Calculated properties

perovskite CaTiO3 with 1 C for Ti in 8 formula units, stress-free, space group P1
functional: DFT-PBEsol
remark: not checked against measurements
frequency of the lowest optical mode at Γ in the 40-atom cell without LO-TO splitting: 83 cm^-1
maximum optical phonon frequency at Γ (40-atom cell, LO–TO splitting neglected): 1436 cm^-1

rock-salt CaO with 1 Be for Ca in 16 formula units, stress-free, space group R3m
functional: DFT-PBEsol
remark: not checked against measurements
frequency of the lowest optical mode at Γ in the 32-atom cell without LO-TO splitting: 144 cm^-1
maximum optical phonon frequency at Γ (32-atom cell, LO–TO splitting neglected): 744 cm^-1

perovskite-phase BaZrO$_3$ with 1 gallium substituted for zirconium and 1 hydrogen interstitial for every 8 formula units, lowest arrangement found, stress-free, space group P1
functional: DFT-PBEsol
remark: not checked against measurements; its symmetry isn't settled
frequency of the lowest optical mode at Γ in the 41-atom cell without LO-TO splitting: 21 cm^-1
maximum optical phonon frequency at Γ (41-atom cell, LO–TO splitting neglected): 2952 cm^-1